At the LAK on r²SCAN geometries level, an In atom (bonded to 5 O and 1 H; to 5 O without the defect; 1.87 Å from the defect) at interstitial H (charge -1; as H on metal; nearest metals Zn at 1.7 Å, In at 1.9 Å, Zn at 2.6 Å, Ga at 2.8 Å and Ga at 3.0 Å) in amorphous InGaZnO4 generated with a cooling rate of 270 K/ps (remark: such values missed their lab check, which had only other elements; a learned potential made the glass; usually not the lowest form at this charge) shows a ¹¹⁵In C_Q of 202 MHz. According to LAK on r²SCAN geometries, an In atom (with a share of the trapped electrons; neighbours O at 2.12, 2.17, 2.19, 2.36 and 2.41 Å; nearest metal In at 3.04 Å; 3.37 Å from the defect) at interstitial H (charge -1; as a hydroxyl; nearest metals In at 2.5 Å, In at 2.6 Å, In at 2.7 Å, Zn at 2.8 Å and In at 2.8 Å) in amorphous phase of In-Ga-Zn-O with 3:1:1 cation stoichiometry (remark: such values missed their lab check, which had only other elements; a learned potential made the glass; metals trap two of the electrons, and in HSE06 such forms are almost never as stable as charge +1; includes a lasting rearrangement of the glass) has a ¹¹⁵In C_Q of -209 MHz and a quadrupolar asymmetry parameter ηQ of 0.34.